Simulation summary

At the LAK on r2SCAN geometries level, a Ga atom (bonded to 4 O; 3.57 Å from the defect) at an O vacancy (charge +2; the missing O was bonded to 3 Ga; nearest metals Ga at 1.6 Å, Ga at 2.4 Å, Ga at 3.1 Å, In at 3.3 Å and Ga at 3.6 Å) in a-InGaO (In:Ga = 1:5) (remark: such values missed their lab check; a learned potential made the glass; includes a lasting rearrangement of the glass) shows a ⁷¹Ga quadrupolar coupling constant C_Q of -27.0 MHz.
At the r2SCAN meta-GGA level, Li on Al's site next to interstitial H in wurtzite AlN (P63mc) (charge -1) shows a Bader charge of one N atom 1.9 Å from the defect center of -2.03 e, a q_Bader(N) averaged over 3 atoms 2.1 Å from the defect center of -2.35 e, a q_Bader(Al) averaged over 3 atoms 3.0 Å from the defect center of 2.40 e, a q_Bader(Al) averaged over 5 atoms 3.1 Å from the defect center of 2.40 e, a Bader charge of one N atom 3.2 Å from the defect center of -2.41 e and a q_Bader(Al) averaged over 3 atoms 3.2 Å from the defect center of 2.39 e.
At the transition-state theory on rev-vdW-DF2//r2SCAN+rVV10 level, the reaction O-H* + BEt3 → O-BEt2* + C2H6 (first ligand exchange) on hydroxylated Al2O3(0001) of the α phase, with 15.3 bridging OH groups per nm² (cell area 1.37 nm²) (remark: r2SCAN+rVV10 missed its lab check on barriers; a higher saddle may lie on the way; other bonds change too) shows a log10 of the first-order rate constant in s⁻¹ for barrier crossing from the adsorbed state at 100 °C of -6.4, a log10 of the first-order rate constant in s⁻¹ for barrier crossing from the adsorbed state at 200 °C of -2.4, a log10 of the first-order rate constant in s⁻¹ for barrier crossing from the adsorbed state at 300 °C of 0.2 and a log10 of the first-order rate constant in s⁻¹ for barrier crossing from the adsorbed state at 400 °C of 2.1.
At the HSE06 hybrid DFT level, interstitial indium near the interface between amorphous SiO2 and amorphous InGaZnO4 in model 2 (0.6 Å from interface 1 in a-SiO2, bonded to 6 O for q = +3 and to 6 O for q = +1) (remark: one site in one model; shallow levels aren't counted; includes a wider rearrangement of the stack) shows an equilibrium trap charge state with E_F at E_v of a-InGaZnO4 of 3 e and a thermodynamically stable charge state for E_F at the a-InGaZnO4 CBM of 1 e.
At the HSE06 ΔSCF on r2SCAN geometries level, the metal atom (of those within 4 Å) whose 1s level changes most at an O vacancy (charge +2) in In-Ga-Zn oxide (amorphous, 1:1:4 metal atomic ratio) (remark: not checked against measurements; a learned potential made the glass; some sites include a lasting rearrangement of the glass) shows a 1-standard-deviation spread of the In 3d XPS chemical shift over the 6 sites at which that atom is indium of 0.17 eV and a 1-standard-deviation spread of the Zn 2p XPS chemical shift over the 17 sites at which that atom is zinc of 0.30 eV.
According to DLPNO-CCSD(T)/CBS//B3LYP-D4 plus ωB97M-V/SMD solvation, the reaction SiH2(SiH3)-SiH3 + HF (Si-Si cleavage, aqueous, Si cluster model) (4 additional explicit water molecules, 1 M etchant, direct pathway without adduct formation) (remark: this method missed its lab check) has a ΔG(separated reactants → reactant complex) at 25 °C of 33.7 kJ/mol, a Gibbs free energy of the transition state (Si–F formation, Si–Si cleavage and 3 H transfers) relative to the separated reactants at 25 °C of 122.0 kJ/mol and a relative Gibbs energy of the post-reaction complex (25 °C, separated reactants as zero) of -38.5 kJ/mol.
At the r2SCAN+rVV10//rev-vdW-DF2 level, the reaction 9 Cu(dmap)2(g) + 18 [Al(CH3)2Cl]2(g) → Cu9Al4(s) + 18 Al(dmap)Cl2(g) + 14 Al(CH3)3(g) + 30 CH3(g) (dmap: 1-dimethylamino-2-propoxide) (remark: this method missed its lab check, putting depositions too far uphill) shows an electronic reaction energy ΔE_r of 27.09 eV, a free energy change of the reaction at 200 °C, 1 bar of each gas of -1.02 eV, a free energy change of the reaction at 300 °C, 1 bar of each gas of -6.19 eV and a free energy change of the reaction at 400 °C, 1 bar of each gas of -11.28 eV.
According to RPBE//rev-vdW-DF2, splitting of chemisorbed CH2CCHC(CH2)O into adsorbed CH2C(O)CHCCH and a hydrogen adatom on Al-terminated NiAl(100) (remark: not checked against measurements) has a ΔE of reaction with adsorbates at infinite separation of -0.24 eV.